First-principles data

Formula & Space group & System & Method & Remark & Result \\
\hline
MoSi2 & I4/mmm & Cl trapped at a vacancy of Mo, Cl next to 5 Si, including the vacancy's formation, Cl taken from Cl2 gas, removed Mo referred to the pure element & PBEsol on rescaled r2SCAN geometries & not checked against measurements; vacancy energies converge slowly with the cell's size in this crystal & solution energy E$_{sol}$ excluding zero-point energy 5.88 eV; ZPE-corrected solution energy (ZPE from r2SCAN) 5.91 eV \\
iridium monosilicide & No. 62 & I at a vacancy trap on the Si sublattice, I neighbouring 6 Ir and 4 Si, vacancy creation included, I from HI precursor giving off H$_{2}$, Si removed to its elemental phase & PBEsol on rescaled r2SCAN geometries & not checked against measurements & solution energy E$_{sol}$ excluding zero-point energy 3.94 eV; ZPE-corrected solution energy (ZPE from r2SCAN) 3.96 eV \\
divanadium nitride & No. 162 & interstitial Ag atom ($\mathrm{Ag_{i}}$) & r²SCAN & not checked against measurements & solution energy of Ag relative to bulk Ag 6.92 eV \\
Ti$_{2}$AlN (titanium aluminum nitride) & No. 194 & interstitial Mn atom ($\mathrm{Mn_{i}}$) & RPBE on r2SCAN geometries & not checked against measurements & solution energy of Mn relative to bulk Mn 2.33 eV \\
Ti3SiC2 & P63/mmc & Re on Ti's site, the lowest of the inequivalent sites & PBEsol on r2SCAN geometries & not checked against measurements & heat of solution of rhenium (references: bulk Re and bulk Ti) 1.46 eV \\
titanium trialuminide & No. 139 & Os on the Ti site ($\mathrm{Os_{Ti}}$), chemical-potential range limited by precipitation of the pure elements or by vacancies forming spontaneously, without other compounds as competing phases & PBEsol on r2SCAN geometries & not checked against measurements & solution energy of Os under Ti-rich conditions, relative to bulk Os 0.67 eV; solution energy of Os under Al-rich conditions, relative to bulk Os -0.95 eV \\
amorphous Y2Si2O7 & - & one Ne atom, at one cell's lowest site, centred 2.5 Å from the nearest atom of the undisturbed glass, closest contact Ne to O 2.59 Å & rev-vdW-DF2 on r2SCAN+rVV10 geometries & not checked against measurements; a learned potential made the glass & solution energy E$_{sol}$ (gas-phase reference, negative = bound) 0.15 eV \\
Ru atom inserted into amorphous ZrSiO$_{4}$ & - & charge state -1, E$_{F}$ at midgap, averaged over the lowest-energy site of each cell & r²SCAN & not checked against measurements; a learned potential made the glass & solution energy referenced to bulk Ru 4.64 eV; insertion energy relative to an isolated Ru atom -1.63 eV \\
vanadium aluminum carbide & No. 194 & Sb on the C site ($\mathrm{Sb_{C}}$) & optB86b-vdW on r2SCAN geometries & not checked against measurements & Sb impurity formation energy, referenced to bulk Sb and diamond 8.20 eV \\
Ta5N6 & P63/mcm & Au on N's site & RPBE on r2SCAN geometries & not checked against measurements & heat of solution of gold (references: bulk Au, N$_{2}$) 4.77 eV \\
dimolybdenum carbide & No. 60 & interstitial O atom ($\mathrm{O_{i}}$), energetically most favorable site, gaseous O$_{2}$ as the O reservoir & PBEsol on rescaled r2SCAN geometries & not checked against measurements; the lowest interstitial has a host atom off its site, which may take a high barrier to reach; in the undisturbed crystal it would dissolve less, bind to vacancies more strongly and perhaps move faster & solution energy E$_{sol}$ excluding zero-point energy -0.38 eV; ZPE-corrected solution energy (ZPE from r2SCAN) -0.31 eV \\
V atom inserted into amorphous W$_{4}$N & - & relaxation started from the biggest holes in the network, averaged over sites & PBEsol on r2SCAN geometries & not checked against measurements; a learned potential made the glass & solution energy referenced to bulk V -0.05 eV \\
RuTi intermetallic & No. 221 & Zr on the Ru site ($\mathrm{Zr_{Ru}}$), chemical-potential range limited by precipitation of the pure elements or by vacancies forming spontaneously, without other compounds as competing phases & RPBE on r2SCAN geometries & not checked against measurements; may not be converged with the cell's size & solution energy of Zr under Ru-rich conditions, relative to bulk Zr 2.69 eV; solution energy of Zr under Ti-rich conditions, relative to bulk Zr 1.21 eV \\
HfC & Fm-3m & Sc on Hf's site & optB86b-vdW on r2SCAN geometries & not checked against measurements & heat of solution of scandium (references: bulk Sc and bulk Hf) 0.98 eV \\
MoP & P-6m2 & interstitial Ir & optB86b-vdW on r2SCAN geometries & not checked against measurements & solution energy of Ir relative to bulk Ir 5.51 eV \\
zirconium disilicide & No. 63 & interstitial vanadium atom & r²SCAN & not checked against measurements & solution energy of V relative to bulk V 0.76 eV \\
Ru atom inserted into amorphous La$_{2}$Hf$_{2}$O$_{7}$ & - & charge state +4, E$_{F}$ at midgap, averaged over the lowest-energy site of each cell & r²SCAN & not checked against measurements; a learned potential made the glass & solution energy referenced to bulk Ru 3.98 eV; insertion energy relative to an isolated Ru atom -2.29 eV \\
interstitial Pb in a-SiN:H with 20 at.% H & - & charge state q = 0, lowest-energy site per supercell, averaged over supercells & r2SCAN+rVV10 on r2SCAN geometries & not checked against measurements; the glass is a bond-switching model; the guest binds to a flaw of the glass in some cells & solution energy referenced to bulk Pb 1.26 eV; insertion energy relative to an isolated Pb atom -1.84 eV \\
diniobium nitride & No. 162 & interstitial Os atom ($\mathrm{Os_{i}}$) & r²SCAN & not checked against measurements & solution energy of Os relative to bulk Os 5.13 eV \\
IrAl intermetallic & No. 221 & interstitial I atom ($\mathrm{I_{i}}$), most favorable site, I coordination: 2 Al + 4 Ir, host Al off-lattice, referenced to HI with H$_{2}$ as product & PBEsol on rescaled r2SCAN geometries & not checked against measurements; the real crystal is probably full of vacancies, unlike this ideal one; the small cell strains the interstitial, raising its energy & solution energy E$_{sol}$ excluding zero-point energy 13.17 eV; ZPE-corrected solution energy (ZPE from r2SCAN) 13.20 eV \\
trimolybdenum silicide & No. 223 & Cd on the Si site ($\mathrm{Cd_{Si}}$) & r²SCAN & not checked against measurements & heat of solution of cadmium (references: bulk Cd and bulk Si) 2.69 eV \\
niobium disilicide & No. 180 & O at a vacancy trap on the Nb sublattice, O adjacent to 3 Si, relative to the defect-free crystal and gas-phase O$_{2}$, pure Nb as reservoir for the removed Nb & r2SCAN+rVV10 on rescaled r2SCAN geometries & not checked against measurements & solution energy E$_{sol}$ excluding zero-point energy 1.96 eV; ZPE-corrected solution energy (ZPE from r2SCAN) 1.99 eV \\
Be atom inserted into amorphous Ru$_{50}$Ta$_{50}$ & - & relaxation started from the biggest holes in the network, averaged over sites & RPBE on r2SCAN geometries & not checked against measurements; a learned potential made the glass & solution energy referenced to bulk Be -0.53 eV; E$_{sol}$ at the saddle point of the easiest hop, referenced to bulk Be 0.64 eV \\
IrO2 & P42/mnm & In on O's site, rich limits set by the pure elements or spontaneous vacancies, ignoring other compounds & RPBE on r2SCAN geometries & not checked against measurements & solution energy of In under Ir-rich conditions, relative to bulk In 4.61 eV; solution energy of In under O-rich conditions, relative to bulk In 5.52 eV \\